{"formula": "Ti4HfCN4", "sg": "R3m", "case": "-0.75% biaxial strain in the (0001) plane", "xc": "LDA", "lattice constant a [Å]": 2.994, "lattice constant c [Å]": 37.00, "density [g/cm³]": 7.599, "mean distance to the nearest neighbour [Å]": 2.113, "shortest distance from C to its first shell of neighbours [Å]": 2.104, "longest distance from C to its first shell of neighbours [Å]": 2.108}
{"formula": "CsSrI3", "sg": "Cm", "xc": "GGA-PBEsol", "lattice constant a [Å]": 9.022, "lattice constant b [Å]": 8.972, "lattice constant c [Å]": 6.390, "density [g/cm³]": 3.861, "mean distance to the nearest neighbour [Å]": 3.335, "β of the conventional cell [°]": 91.21, "measured": "CsSrI3 (Cmcm): density = 4.25 g/cm³ (single crystal, Eu-doped)"}
{"formula": "Hf4Mo2BN", "sg": "P-3m1", "case": "at 8 GPa", "xc": "GGA-PBE", "lattice constant a [Å]": 3.148, "lattice constant c [Å]": 14.34, "density [g/cm³]": 12.57, "mean distance to the nearest neighbour [Å]": 2.427, "shortest distance from B to its first shell of neighbours [Å]": 2.330, "longest distance from B to its first shell of neighbours [Å]": 2.330}
{"formula": "ordered Hf0.25Zr0.5Ti0.25N", "sg": "Pmm2", "xc": "r²SCAN", "lattice constant a [Å]": 3.175, "lattice constant b [Å]": 4.502, "lattice constant c [Å]": 6.358, "density [g/cm³]": 8.495, "mean distance to the nearest neighbour [Å]": 2.213, "shortest distance from Ti to its first shell of neighbours [Å]": 2.183}
{"formula": "HfTiO4", "sg": "Pmn21", "xc": "GGA-PBEsol", "lattice constant a [Å]": 3.882, "lattice constant b [Å]": 6.209, "lattice constant c [Å]": 9.223, "density [g/cm³]": 4.338, "mean distance to the nearest neighbour [Å]": 1.883, "measured": "HfTiO4 (Pbcn): density = 7.21 g/cm³"}
{"formula": "RuAgO3", "sg": "Fd-3m", "xc": "LDA", "lattice constant a [Å]": 9.887, "density [g/cm³]": 7.063, "mean distance to the nearest neighbour [Å]": 2.012}
{"formula": "Pb2HfSnO6", "sg": "P4/mmm", "case": "at 10 GPa", "xc": "GGA-PBE", "lattice constant a [Å]": 4.078, "lattice constant c [Å]": 8.085, "density [g/cm³]": 9.975, "mean distance to the nearest neighbour [Å]": 2.189, "shortest distance from O to its first shell of neighbours [Å]": 1.998, "longest distance from O to its first shell of neighbours [Å]": 2.045}
{"formula": "InAl2BN4", "sg": "P3m1", "xc": "r²SCAN", "lattice constant a [Å]": 3.094, "lattice constant c [Å]": 10.15, "density [g/cm³]": 4.647, "mean distance to the nearest neighbour [Å]": 1.788}
{"formula": "Ti4C3N", "sg": "R-3m", "xc": "GGA-PBE", "lattice constant a [Å]": 3.051, "lattice constant c [Å]": 29.87, "density [g/cm³]": 4.995, "mean distance to the nearest neighbour [Å]": 2.140}
{"formula": "HfVO4", "sg": "Cmmm", "case": "-1% uniaxial strain along [001]", "xc": "GGA-PBE", "lattice constant a [Å]": 6.606, "lattice constant b [Å]": 6.677, "lattice constant c [Å]": 3.089, "density [g/cm³]": 7.152, "mean distance to the nearest neighbour [Å]": 1.970, "shortest distance from Hf to its first shell of neighbours [Å]": 2.064}
{"formula": "Yb2SO", "sg": "P4/mmm", "xc": "GGA-PBE", "remark": "doubtful", "lattice constant a [Å]": 3.705, "mean distance to the nearest neighbour [Å]": 2.620, "shortest distance from O to its first shell of neighbours [Å]": 2.620}
{"formula": "In2ScGa2AlN6", "sg": "Cm", "case": "+0.5% uniaxial strain along [001]", "xc": "GGA-PBEsol", "lattice constant a [Å]": 12.18, "lattice constant b [Å]": 3.329, "lattice constant c [Å]": 7.941, "density [g/cm³]": 5.599, "mean distance to the nearest neighbour [Å]": 1.975, "shortest distance from N to its first shell of neighbours [Å]": 1.886}
{"formula": "caesium silver antimony iodide (Cs2AgSbI6)", "sg": "P4/mmm", "case": "-2.25% uniaxial strain along [110]", "xc": "GGA-PBE", "lattice constant a [Å]": 6.025, "lattice constant c [Å]": 12.49, "density [g/cm³]": 4.606, "mean distance to the nearest neighbour [Å]": 3.217, "shortest distance from Cs to its first shell of neighbours [Å]": 4.024, "longest distance from Cs to its first shell of neighbours [Å]": 4.369}
{"formula": "Cu2NiPbS4", "sg": "I-4", "case": "-1.6% uniaxial strain along [001]", "xc": "GGA-PBEsol", "lattice constant a [Å]": 5.458, "lattice constant c [Å]": 10.23, "density [g/cm³]": 5.678, "mean distance to the nearest neighbour [Å]": 2.252, "shortest distance from S to its first shell of neighbours [Å]": 2.171, "longest distance from S to its first shell of neighbours [Å]": 2.266}
{"formula": "ordered SnS0.5Se0.5", "sg": "Pmn21", "case": "-3% biaxial strain in the (010) plane", "xc": "rev-vdW-DF2", "lattice constant a [Å]": 3.989, "lattice constant b [Å]": 11.70, "lattice constant c [Å]": 4.271, "density [g/cm³]": 5.806, "mean distance to the nearest neighbour [Å]": 2.719, "shortest distance from S to its first shell of neighbours [Å]": 2.640}
{"formula": "Ga2Al2AsP3", "sg": "Fmm2", "case": "-1% uniaxial strain along [010]", "xc": "GGA-PBE", "lattice constant a [Å]": 7.873, "lattice constant b [Å]": 7.792, "lattice constant c [Å]": 11.16, "density [g/cm³]": 3.503, "mean distance to the nearest neighbour [Å]": 2.391, "shortest distance from Ga to its first shell of neighbours [Å]": 2.387}